ZrSiO$_{4}$ glass, one Ne atom
functional: PBE0-D3(BJ) on r2SCAN+rVV10 geometries
remark: not checked against measurements; a learned potential made the glass
solution energy at the most stable site (relative to the free gas, negative if bound, median of 5 cells): 0.04 eV

InGaZnO$_{4}$ glass, one N2 molecule
functional: r2SCAN on r2SCAN+rVV10 geometries
remark: not checked against measurements; a learned potential made the glass
solution energy at the most stable site (relative to the free gas, negative if bound, median of 5 cells): 1.48 eV

Na$_{2}$Si$_{2}$O$_{5}$ glass, one He atom
functional: rev-vdW-DF2 on r2SCAN+rVV10 geometries
remark: not checked against measurements; a learned potential made the glass
solution energy at the most stable site (relative to the free gas, negative if bound, median of 5 cells): -0.01 eV

low-k organosilicate glass (SiCOH) with a 1:1 CH3:Si ratio (Si$_{22}$C$_{22}$O$_{33}$H$_{66}$ supercell), one NO molecule
functional: PBE0-D3(BJ) on r2SCAN+rVV10 geometries
remark: not checked against measurements; the glass is a bond-switching model; the search can miss sites where the gas takes an electron or reacts
solution energy at the most stable site (relative to the free gas, negative if bound, median of 5 cells): -0.21 eV

SnO$_{2}$ glass, one H2O molecule
functional: rev-vdW-DF2 on r2SCAN+rVV10 geometries
remark: not checked against measurements; a learned potential made the glass; for the intact gas, which may also react with the glass
solution energy at the most stable site (relative to the free gas, negative if bound, median of 5 cells): -0.46 eV

GeS$_{2}$ glass, one triplet O2 molecule
functional: r2SCAN on r2SCAN+rVV10 geometries
remark: not checked against measurements; a learned potential made the glass; the search can miss sites where the gas takes an electron or reacts
solution energy at the most stable site (relative to the free gas, negative if bound, median of 5 cells): -0.05 eV

amorphous TiSi2O6, one Xe atom
functional: rev-vdW-DF2 on r2SCAN+rVV10 geometries
remark: not checked against measurements; a learned potential made the glass; in some cells counted from a lower form of the glass
solution energy at the most stable site (relative to the free gas, negative if bound, median of 5 cells): -0.14 eV

HfAl$_{2}$O$_{5}$ glass, one Ne atom
functional: r2SCAN+rVV10
remark: not checked against measurements; a learned potential made the glass
solution energy at the most stable site (relative to the free gas, negative if bound, median of 5 cells): 0.48 eV
median solution energy over 5 cells with zero-point correction (most favourable site in each, relative to the free gas, negative if bound): 0.52 eV